DFT results

1. ordered Y₃In₀.₇₅Al₀.₂₅ (space group P4/mmm), tin substituting for indium (site 2 of 2), 1/6 substitution: r²SCAN+rVV10 density of states within about 0.4 eV of the Fermi level 1.168 states/eV per atom
2. MgZr3Rh4 (space group R-3m): HISS density of states within about 0.4 eV of the Fermi level 0.567 states/eV per atom
3. VSiSb (space group P4/nmm), molybdenum substituting for vanadium, 1/8 substitution: MS1 density of states within about 0.4 eV of the Fermi level 0.219 states/eV per atom
4. Au₃Pd₄Ti (space group C2/m), nickel substituting for gold (next to 4 Au and 8 Pd), 1/12 substitution: HSE density of states within about 0.4 eV of the Fermi level 0.415 states/eV per atom
5. CoTeS₂ (space group R3̄m), phosphorus substituting for sulfur, x_P = 12.5%: HSE density of states within about 0.4 eV of the Fermi level 0.236 states/eV per atom
6. SnGa₆Ag (space group P4/mmm), copper substituting for silver, 1/4 substitution: r²SCAN+SOC density of states within about 0.4 eV of the Fermi level 0.348 states/eV per atom
7. AlZnY₂ (space group P4/mmm): r²SCAN density of states within about 0.4 eV of the Fermi level 0.563 states/eV per atom
8. Ag₆Au₈Pt (space group R3̄): r²SCAN+SOC density of states within about 0.4 eV of the Fermi level 0.271 states/eV per atom
9. Zn₂AgSc (space group Fm3̄m), neutral scandium antisite on the silver site, periodic cell with 32 atoms: GGA-PBEsol density of states within about 0.4 eV of the Fermi level 0.432 states/eV per atom
10. TaVB2 (space group Pm): GGA-PBEsol density of states within about 0.4 eV of the Fermi level 0.282 states/eV per atom, energy of mixing from TaB and VB in the Cmcm structure 32.23 meV/atom
11. Ta2AlC MAX phase (space group P63/mmc): OFR2 density of states within about 0.4 eV of the Fermi level 0.321 states/eV per atom
12. Al₃Rh₂ (space group P3̄m1): GGA-PBEsol density of states within about 0.4 eV of the Fermi level 0.510 states/eV per atom